triclinic Y3BiO7 (#2), Bi_{Y} defect, site 2i at 0.46 0.99 0.25
functional: r²SCAN with HSE06 band edges
remark: further charges may be stable
emission bandwidth at room temperature for hole capture by a center of charge +1: 0.59 eV

orthorhombic SrCa(CO3)2 (#26), La_{Ca} defect
functional: r²SCAN with HSE06 band edges
remark: further charges may be stable
emission bandwidth at room temperature for hole capture by a center of charge -1: 1.00 eV

monoclinic SrNb2O6, Sr_{i} defect
functional: r²SCAN with HSE06 band edges
remark: further charges may be stable
emission bandwidth at room temperature for hole capture by a center of charge +1: 0.65 eV

tetragonal KNaLaNbO5 (#129), Pm_{Na} defect
functional: r²SCAN with HSE06 band edges
emission bandwidth at room temperature for hole capture by a center of charge +1: 0.63 eV

tetragonal Be2GeSiAs4 (#82), Vac_{Be} defect, site 2a at 0 0 0
functional: r²SCAN with HSE06 band edges
remark: further charges may be stable
emission bandwidth at room temperature for hole capture by a center of charge -2: 0.18 eV

NdB3O6 (C2/c), Zr on Nd's site
functional: r²SCAN with HSE06 band edges
emission bandwidth at room temperature for hole capture by a center of charge 0: 0.74 eV

hexagonal Li2Ba2SbAs (#187), C_{As} defect
functional: r²SCAN+rVV10 with HSE06 band edges
emission bandwidth at room temperature for hole capture by a center of charge -1: 0.33 eV

triclinic K2GeSe3 (#2), Sb_{Ge} defect
functional: r²SCAN+rVV10 with HSE06 band edges
emission bandwidth at room temperature for hole capture by a center of charge -1: 0.40 eV

tetragonal Li2CaGeO4 (#121), Li_{Ca} defect
functional: r²SCAN with HSE06 band edges
remark: further charges may be stable
photoluminescence linewidth at room temperature for recombination of a conduction-band electron with the defect in charge state 0: 0.70 eV

monoclinic Rb2SrThS4 (#10), Th_{Sr} defect
functional: r²SCAN+rVV10 with HSE06 band edges
remark: further charges may be stable
emission bandwidth at room temperature for hole capture by a center of charge +1: 0.38 eV

monoclinic ordered ZrSe0.5S1.5 (#12), Nb_{Zr} defect, site 4i at 0.25 0 0.12
functional: r²SCAN+rVV10 with HSE06 band edges
emission bandwidth at room temperature for hole capture by a center of charge 0: 0.30 eV

monoclinic Nb2O2(Se2O5)(SeO3)2 (#7), N_{O} defect, site 2a at 0.18 0.01 0.05
functional: r²SCAN with HSE06 band edges
photoluminescence linewidth at room temperature for recombination of a conduction-band electron with the defect in charge state 0: 0.75 eV

monoclinic SrP2 (#14), C_{P} defect, site 4e at 0.16 0.69 0.33
functional: r²SCAN with HSE06 band edges
emission bandwidth at room temperature for hole capture by a center of charge -1: 0.37 eV

cubic Ni2Sc2O7 (#227), Ni_{Sc} defect
functional: r²SCAN with HSE06 band edges
photoluminescence linewidth at room temperature for recombination of a conduction-band electron with the defect in charge state +1: 0.33 eV

monoclinic La2GaN3 (#15), Vac_{N} defect, site 4e at 0 0.6 0.25
functional: r²SCAN with HSE06 band edges
remark: further charges may be stable
photoluminescence linewidth at room temperature for recombination of a conduction-band electron with the defect in charge state +3: 0.51 eV

rhombohedral ordered Mg0.5Cd0.5Te (#160), Vac_{Cd} defect
functional: r²SCAN+rVV10 with HSE06 band edges
remark: further charges may be stable
photoluminescence linewidth at room temperature for recombination of a conduction-band electron with the defect in charge state -1: 0.33 eV